Compound  Symmetry  Case  Functional  Remark  Result
HfWAu$_8$  Cmmm  -  GGA-PBEsol  -  density of states within about 0.2 eV of the Fermi energy 0.516 states/eV per atom; modulus of rigidity (Hill average) 44.08 GPa; Hill Young's modulus E$_H$ 122.3 GPa; VRH Poisson's ratio 0.388; v$_L$ (polycrystal) 3.571 km/s; v$_t$ (polycrystal) 1.530 km/s
Ge$_3$Si$_2$C  P3m1  -  HSE  -  B$_0$ 98 GPa
MgZr$_3$  Pmm2  -  LDA (VWN)  doubtful: the average over energy may be far from the value at the Fermi level itself, and can even change the other way  density of states within about 0.2 eV of the Fermi energy 1.179 states/eV per atom
SrCu$_2$O$_3$  Cmmm  at 10 GPa  GGA-PBEsol  -  volume per atom 11.8 Å^3/atom